{"compound": "copper dialuminide", "space_group": "I4/mcm, no. 140", "system": "freestanding 0.57 nm (110) film, 5 atomic layers, Al termination on both faces, as-cut d_12 = 1.35 Å to the subsurface Al layer, ordered N overlayer on the top face, coverage 4.9 atoms nm⁻², T = 300 K, I ∥ [001]", "method": "PBEsol on rescaled r2SCAN geometries", "remark": "not checked against measurements", "ballistic conductance per width [G₀/nm]": 4.16, "ballistic conductance per cross-sectional area [×10¹⁵ S/m²]": 0.569, "ratio to the bulk's ballistic conductance per area": 0.498, "ratio to the bulk's conductivity (at the same constant relaxation time)": 0.203, "ratio to the clean film's ballistic conductance (along the same crystal direction)": 0.605}
{"compound": "scandium trialuminide", "space_group": "Pm-3m, no. 221", "system": "freestanding 0.61 nm (100) film, 3 atomic layers, Al-terminated on both sides, ordered H adlayer of 6 atoms/nm² on the top surface", "method": "RPBE on rescaled r2SCAN geometries", "remark": "not checked against measurements", "adsorption energy per H atom (against ½ H2, negative if bound, without zero-point energy) [eV]": -0.04}
{"compound": "gaseous CF3Cl", "system": "name: chlorotrifluoromethane", "method": "B2GP-PLYP-D3(BJ)//ωB97X-D3(BJ)", "vertical ionization energy [eV]": 12.99, "adiabatic ionization energy [eV]": 12.22}
{"compound": "gaseous Mo(CO)4(NMe3)", "system": "name: tetracarbonyl(trimethylamine)molybdenum", "method": "binary-encounter-Bethe (BEB) theory on Hartree-Fock orbitals with an ωB97M-V threshold", "remark": "not checked against measurements; Hartree-Fock's electronic state may differ from DFT's", "electron-impact ionization rate coefficient (Maxwellian electrons, kT = 2 eV) [m³/s]": 1.6e-15, "electron-impact ionization rate coefficient (Maxwellian electrons, kT = 3 eV) [m³/s]": 7.9e-15, "electron-impact ionization rate coefficient (Maxwellian electrons, kT = 5 eV) [m³/s]": 3.8e-14, "electron-impact ionization rate coefficient (Maxwellian electrons, kT = 10 eV) [m³/s]": 1.7e-13}
{"compound": "amorphous SiO2 surface with an OH density of 4.1 nm⁻²", "system": "reaction [C4H9O3P]H* + Mo(NtBu)2(NMe2)2 → [C4H9O3P]Mo(NtBu)2(NMe2)* + HNMe2 (Mo(NtBu)2(NMe2)2 = bis(tert-butylimido)bis(dimethylamido)molybdenum) at a full inhibitor layer of butylphosphonic acid (bound by BuPO3H2 + OH* → PC4H10O3* + H2O; 3.4 per nm²), less one molecule per cell,, supercell area of 1.45 nm²", "method": "HSE06-D3(BJ)//r2SCAN+rVV10", "remark": "not checked against measurements; a chelated product may be lower; one patch of a glass that a learned potential made; the slab has a lower form", "reaction energy (from the separated reactants to the adsorbed products) [eV]": -1.82, "reaction energy (from the separated reactants to the separated products) [eV]": -0.63}
{"compound": "β-trisilicon tetranitride", "space_group": "P63/m, no. 176", "system": "Ge-for-Si substitution, charge 0, atom: Si with 4 N at 1.72 to 1.74 Å, 3.1 Å from the defect", "method": "HSE06 ΔSCF on r2SCAN geometries", "remark": "such values missed their lab check; the frozen core may make Si's shifts 10 to 20% too large", "core-level Si 2p binding-energy shift (relative to the perfect crystal) [eV]": -0.06}
{"compound": "amorphous indium gallium zinc oxide with an atomic ratio of In:Ga:Zn = 1:3:2", "system": "Ga atom (neighbours O at 1.80, 1.84, 1.86 and 1.87 Å; nearest metal Zn at 2.92 Å; 2.35 Å from the defect) at interstitial H (charge +1; as a hydroxyl; nearest metals Ga at 2.3 Å, Zn at 2.7 Å, In at 2.7 Å, Ga at 2.9 Å and In at 2.9 Å)", "method": "r2SCAN ΔSCF", "remark": "not checked against measurements; a learned potential made the glass; without the cell's charged background, about 0.2 eV higher per unit of positive charge", "core-level Ga 2p binding-energy shift (relative to its element's mean in the defect-free film) [eV]": 0.40}
{"compound": "[MnF2(H2O)4] dissolved in water", "system": "octahedral, spin multiplicity 6", "method": "B3LYP-D4/C-PCM with no outer waters", "bond length from Mn to F [Å]": 2.009, "shortest bond length from Mn to water [Å]": 2.309, "longest bond length from Mn to water [Å]": 2.316}
{"compound": "bare Al(111)", "system": "band of the Al-Cl stretch of Cl bonded to Al (one mode per cell) at the reacting site after the step MoOCl4 → MoOCl3* + Cl*, 1.1 nm² cell", "method": "rev-vdW-DF2", "remark": "not checked against measurements; the product may have lower forms", "infrared intensity (per cell, field normal to the surface) [km/mol]": 8.5}
{"compound": "O2 interstitial in amorphous In-Zn oxide with a cation ratio of In:Zn = 1:3", "system": "at a site beside a void where it rests at charge 0 as a triplet O2 molecule, with O bonded to Zn at 2.36 Å, and O bonded to Zn at 2.31 Å, Fermi level at the conduction band minimum, against O2 gas", "method": "HSE06 (relaxed in HSE06)", "remark": "a learned potential made the glass; not checked against measurements, and a related check on crystals missed; without dispersion; one site in one model", "formation energy (charge -1) [eV]": 1.44, "formation energy (charge -2) [eV]": 0.87}
{"compound": "CH2C(O)CHC(O)CHO* + O* -> CH2C(O)CHC(O)CO* + OH* on Cu (111)", "method": "optB88-vdW//rev-vdW-DF2", "remark": "not checked against measurements", "reaction energy (each species adsorbed separately) [eV]": -0.06}
{"compound": "regular Zn-O bond near the a-SiO2/a-InGaZnO4 interface", "system": "0.6 Å into the amorphous SiO2 from interface 1, total charge 0, reaction: among the atoms of Zn-O + NH3, a step that breaks In-O, In-O, Zn-O, Zn-O, Zn-O, Si-N and N-H and forms In-O, Zn-N, Zn-O, Zn-N and O-H", "method": "r2SCAN", "remark": "one path at one site in one model; may include a change elsewhere in the stack; not checked against measurements", "reaction energy (final less initial state) [eV]": 2.35}
{"compound": "low-density non-crystalline InGaZnO4 (mass density 5.24 g/cm³)", "system": "O atom (bonded to 2 In and 2 Zn at 1.94 to 2.17 Å), melt-quench model no. 3, without defects", "method": "HSE06 on r2SCAN geometries", "remark": "such values missed their lab check; a learned potential made the glass", "quadrupole coupling C_Q of ¹⁷O [MHz]": 1.94}
{"compound": "adsorbate-free W (110) facet", "system": "C atom (in C10H9ClHf; bonded to H, 2 C and Hf, and to W of the surface; one of 2 alike) of reacted HfCp2Cl2 (split into C10H9ClHf (on W), H (on W) and Cl (on W)), adsorbate coverage of 0.88 per nm²", "method": "r2SCAN on r2SCAN+rVV10 geometries", "remark": "other products may be lower", "Bader charge of C (ground state) [e]": -0.32, "Bader charge of C (with the core hole, counting its charge) [e]": -1.30, "adsorbate's gain of Bader electrons with the core hole (which overstates the charge transfer)": 0.76, "range of the initial-state C 1s shifts over the like atoms (highest less lowest) [eV]": 0.15}
{"compound": "Y–Pd pair (neutral atoms, isolated)", "system": "for the lowest-energy unrestricted determinant found", "method": "scalar-relativistic r2SCAN", "expectation value of S² (0.7 Å apart)": 3.76, "expectation value of S² (0.8 Å apart)": 0.77, "expectation value of S² (0.9 Å apart)": 0.77, "expectation value of S² (1 Å apart)": 0.77, "expectation value of S² (1.1 Å apart)": 0.77, "expectation value of S² (1.2 Å apart)": 0.76}
{"compound": "rock salt Al0.75Sc0.25N with B on 12.5% of the cation sites", "system": "stress-free, one quasi-random Al30Sc12B6N48 cell", "method": "LDA", "remark": "not checked against measurements", "lattice constant a [Å]": 4.152}
{"compound": "a-HfO2/a-InGa3Zn2O8 interface with a nearby oxygen vacancy", "system": "2.0 Å into the amorphous HfO2 from interface 1, total charge +2, reaction: H in the O vacancy + H on a nearby anion → the vacancy + H2", "method": "HISS + transition-state theory with a kT/h prefactor", "remark": "one path at one site in one model; not checked against measurements", "log10 of the zero-point-corrected forward rate per second (at 125 °C)": 3.2, "log10 of the zero-point-corrected forward rate per second (at 400 °C)": 7.4, "log10 of the zero-point-corrected reverse rate per second (at 125 °C)": 5.5, "log10 of the zero-point-corrected reverse rate per second (at 400 °C)": 8.8}
{"compound": "HfF4(s)", "space_group": "C2/c", "system": "etch reaction HfF4(s) + 2 H(Me2amd)(g) → HfF2(Me2amd)2(g) + 2 HF(g) (Me2amd = N,N'-dimethylacetamidinate)", "method": "rev-vdW-DF2//r2SCAN+rVV10", "remark": "only r2SCAN+rVV10 has a lab check's verdict", "overall reaction energy per atom removed [eV]": 2.69}
{"compound": "the gas-phase ion-pair formation e⁻ + ReBr5 → ReBr4⁺ + Br⁻ + e⁻", "method": "B2GP-PLYP-D3(BJ)//ωB97X-D3(BJ)", "remark": "not checked against measurements", "thermochemical threshold energy at 0 K [eV]": 6.65}
{"compound": "substitutional Sc on the Al site at the Al3Sc(111)/Ru(0001) coincidence interface", "system": "substituting for Al 1.1 Å from the interface plane, one antisite atom per 0.87 nm², matched at 3:13 surface cells, rotated by 16.1°, Ru strained by 2.7% and 2.7%", "method": "r2SCAN", "remark": "not checked against measurements; an idealized interface, with no sites tried inside the Ru", "segregation energy from a substitutional site in bulk Al3Sc (negative if bound) [eV]": -0.60}
{"compound": "intermediate of the gas-phase silylation Rh(acac)(cod) + SiH4 → Rh(SiH3)(cod) + Hacac", "system": "singlet, whose only reacting bonds are the old Rh-O and the new Rh-Si; Hacac: acetylacetone (enol), acac: acetylacetonate, cod: 1,5-cyclooctadiene", "method": "ωB97M-V//ωB97X-D3(BJ)", "remark": "not checked against measurements", "enthalpy at 298 K relative to the separated reactants [kJ/mol]": 14.1}
{"compound": "gaseous Ru(O)H2⁺", "system": "quartet, rearranged, cation of: dihydridooxoruthenium", "method": "ωB97X-D3(BJ)", "zero-point energy [eV]": 0.507}
{"compound": "gallium monoarsenide", "system": "Sb-for-As substitution, best-case growth conditions for incorporation, μ_Sb = 0 eV and μ_As = -0.43 eV with the elemental standard states as zero", "method": "r2SCAN with HSE06 band edges", "remark": "not checked against measurements", "formation energy with Fermi level at valence band top (charge 0) [eV]": 0.25, "formation energy with Fermi level in mid gap [eV]": 0.25}
{"compound": "pristine C54-TiSi2(001)", "system": "reaction [C6H5N]H* + Hf(NMe2)4 → [C6H5N]Hf(NMe2)3* + HNMe2 (Hf(NMe2)4 = tetrakis(dimethylamido)hafnium) at a full inhibitor layer of aniline (bound by aniline → C6H6N* + H*; 4.5 per nm²), less one molecule per cell,, 1.57 nm² periodic slab, gas held at 10 Pa", "method": "transition-state theory on r2SCAN+rVV10", "remark": "not checked against measurements; the slab has a lower form; with estimated vibrations", "Arrhenius activation energy of the reaction from the adsorbed state (250 °C) [eV]": 1.55, "log10 of the prefactor of the reaction from the adsorbed state in s⁻¹ (250 °C)": 8.1, "log10 of the rate constant of the reaction from the adsorbed state in s⁻¹ (250 °C)": -6.9, "log10 of the reverse rate constant in s⁻¹ (250 °C)": 12.0}